formula & symmetry & functional & shear modulus G [GPa] & modulus of elasticity in tension [GPa] & ν & mass density [g/cm3] & hydrostatic bulk modulus [GPa] & universal anisotropy index A^U \\
\hline
NaEuGeO4 & #62 & r2SCAN meta-GGA & 40.7 & 106 & 0.30 & 5.16 & 88.5 & 0.03 \\